Calculated properties

Ge2S3 (Pnma), at 300 K by r2SCAN+rVV10 => phonon frequency below which 50% of the heat is carried for a grain size of 100 nm 73 cm^-1, phonon frequency below which 90% of the heat is carried for a grain size of 100 nm 151 cm^-1
Mg2GeS4 (I-42m, tetragonal), at 300 K by r2SCAN => phonon frequency below which 50% of the heat is carried for a grain size of 100 nm 65 cm^-1, phonon frequency below which 90% of the heat is carried for a grain size of 100 nm 206 cm^-1
Sr3Ca5Te8 (R-3m, rhombohedral), at 300 K by r2SCAN+rVV10 => phonon frequency below which 50% of the heat is carried for a grain size of 100 nm 58 cm^-1, phonon frequency below which 90% of the heat is carried for a grain size of 100 nm 98 cm^-1
CrSnO2 (P63/mmc, hexagonal), at 300 K by r2SCAN+U => phonon frequency below which 50% of the heat is carried for a grain size of 100 nm 179 cm^-1, phonon frequency below which 90% of the heat is carried for a grain size of 100 nm 305 cm^-1
alpha-Na3AlH6, at 300 K by r2SCAN => phonon frequency below which 50% of the heat is carried for a grain size of 100 nm 70 cm^-1, phonon frequency below which 90% of the heat is carried for a grain size of 100 nm 187 cm^-1
BaAu2SnSeS3 (P1), at 300 K by r2SCAN+rVV10 => phonon frequency below which 50% of the heat is carried for a grain size of 100 nm 30 cm^-1, phonon frequency below which 90% of the heat is carried for a grain size of 100 nm 75 cm^-1
MgMn5O8 (I-4m2, tetragonal), at 300 K by r2SCAN+U => phonon frequency below which 50% of the heat is carried for a grain size of 100 nm 94 cm^-1, phonon frequency below which 90% of the heat is carried for a grain size of 100 nm 331 cm^-1
MgZnSeS (P3m1, trigonal), at 300 K by r2SCAN => phonon frequency below which 50% of the heat is carried for a grain size of 100 nm 65 cm^-1, phonon frequency below which 90% of the heat is carried for a grain size of 100 nm 110 cm^-1
SbO(AsO4) (P212121, orthorhombic), at 300 K by r2SCAN => phonon frequency below which 50% of the heat is carried for a grain size of 100 nm 69 cm^-1, phonon frequency below which 90% of the heat is carried for a grain size of 100 nm 170 cm^-1
FeSnSbO6 (P42nm), at 600 K by r2SCAN+U => phonon frequency below which 50% of the heat is carried for a grain size of 100 nm 108 cm^-1, phonon frequency below which 90% of the heat is carried for a grain size of 100 nm 257 cm^-1
Ca5In2Sb6 (Pbam, orthorhombic), at 600 K by r2SCAN+rVV10 => phonon frequency below which 50% of the heat is carried for a grain size of 100 nm 38 cm^-1, phonon frequency below which 90% of the heat is carried for a grain size of 100 nm 96 cm^-1
CdIn4P4Se (R3m), at 300 K by r2SCAN+rVV10 => phonon frequency below which 50% of the heat is carried for a grain size of 100 nm 66 cm^-1, phonon frequency below which 90% of the heat is carried for a grain size of 100 nm 115 cm^-1
TmBi2O4Br (P4/mmm, tetragonal), at 300 K by r2SCAN => phonon frequency below which 50% of the heat is carried for a grain size of 100 nm 71 cm^-1, phonon frequency below which 90% of the heat is carried for a grain size of 100 nm 328 cm^-1
Li4Al3Ge3O12Br sodalite, at 600 K by r2SCAN => phonon frequency below which 50% of the heat is carried for a grain size of 100 nm 53 cm^-1, phonon frequency below which 90% of the heat is carried for a grain size of 100 nm 151 cm^-1
LaO2 (P-1, triclinic), at 300 K by r2SCAN => phonon frequency below which 50% of the heat is carried for a grain size of 100 nm 69 cm^-1, phonon frequency below which 90% of the heat is carried for a grain size of 100 nm 202 cm^-1
CoB2O4 (C2/c, monoclinic), at 300 K by r2SCAN+U => phonon frequency below which 50% of the heat is carried for a grain size of 100 nm 168 cm^-1, phonon frequency below which 90% of the heat is carried for a grain size of 100 nm 610 cm^-1
alpha-Hg3S2Cl2, at 300 K by r2SCAN+rVV10 => phonon frequency below which 50% of the heat is carried for a grain size of 100 nm 17 cm^-1, phonon frequency below which 90% of the heat is carried for a grain size of 100 nm 51 cm^-1
ZrCl3 (C2/m, monoclinic), at 300 K by r2SCAN+rVV10 => phonon frequency below which 50% of the heat is carried for a grain size of 100 nm 45 cm^-1, phonon frequency below which 90% of the heat is carried for a grain size of 100 nm 120 cm^-1
beta-CdUO4, at 600 K by r2SCAN => phonon frequency below which 50% of the heat is carried for a grain size of 100 nm 70 cm^-1, phonon frequency below which 90% of the heat is carried for a grain size of 100 nm 422 cm^-1
Rb4ZnSb2 (R-3m, rhombohedral), at 300 K by r2SCAN+rVV10 => phonon frequency below which 50% of the heat is carried for a grain size of 100 nm 26 cm^-1, phonon frequency below which 90% of the heat is carried for a grain size of 100 nm 58 cm^-1
Mg2ZnN2 (C2/m, monoclinic), at 600 K by r2SCAN => phonon frequency below which 50% of the heat is carried for a grain size of 100 nm 86 cm^-1, phonon frequency below which 90% of the heat is carried for a grain size of 100 nm 407 cm^-1
V2O3(SeO4)2 (C2/c), at 300 K by r2SCAN => phonon frequency below which 50% of the heat is carried for a grain size of 100 nm 57 cm^-1, phonon frequency below which 90% of the heat is carried for a grain size of 100 nm 228 cm^-1
TbH2Br (R-3m, rhombohedral), at 600 K by r2SCAN+rVV10 => phonon frequency below which 50% of the heat is carried for a grain size of 100 nm 73 cm^-1, phonon frequency below which 90% of the heat is carried for a grain size of 100 nm 181 cm^-1
Sr2CuRhO6 (I4/m, tetragonal), at 300 K by r2SCAN => phonon frequency below which 50% of the heat is carried for a grain size of 100 nm 82 cm^-1, phonon frequency below which 90% of the heat is carried for a grain size of 100 nm 359 cm^-1
MnS2 (P-3m1, trigonal), at 600 K by r2SCAN+rVV10 => phonon frequency below which 50% of the heat is carried for a grain size of 100 nm 113 cm^-1, phonon frequency below which 90% of the heat is carried for a grain size of 100 nm 183 cm^-1
Th2PON (P3m1, trigonal), at 600 K by r2SCAN => phonon frequency below which 50% of the heat is carried for a grain size of 100 nm 76 cm^-1, phonon frequency below which 90% of the heat is carried for a grain size of 100 nm 154 cm^-1
Al4B6O15 (R3, rhombohedral), at 300 K by r2SCAN => phonon frequency below which 50% of the heat is carried for a grain size of 100 nm 114 cm^-1, phonon frequency below which 90% of the heat is carried for a grain size of 100 nm 273 cm^-1
FeSb2Se4 (C2/m, monoclinic), at 300 K by r2SCAN+rVV10 => phonon frequency below which 50% of the heat is carried for a grain size of 100 nm 39 cm^-1, phonon frequency below which 90% of the heat is carried for a grain size of 100 nm 112 cm^-1
SrZn2N2 (P-3m1, trigonal), at 300 K by r2SCAN => phonon frequency below which 50% of the heat is carried for a grain size of 100 nm 111 cm^-1, phonon frequency below which 90% of the heat is carried for a grain size of 100 nm 185 cm^-1
Zn3GaCr8S16 (R3m, rhombohedral), at 600 K by r2SCAN => phonon frequency below which 50% of the heat is carried for a grain size of 100 nm 74 cm^-1, phonon frequency below which 90% of the heat is carried for a grain size of 100 nm 168 cm^-1
Sr5Ga2N4 (Cmce, orthorhombic), at 300 K by r2SCAN => phonon frequency below which 50% of the heat is carried for a grain size of 100 nm 54 cm^-1, phonon frequency below which 90% of the heat is carried for a grain size of 100 nm 168 cm^-1
Mo2SeS3 (P3m1, trigonal), at 600 K by r2SCAN+rVV10 => phonon frequency below which 50% of the heat is carried for a grain size of 100 nm 112 cm^-1, phonon frequency below which 90% of the heat is carried for a grain size of 100 nm 172 cm^-1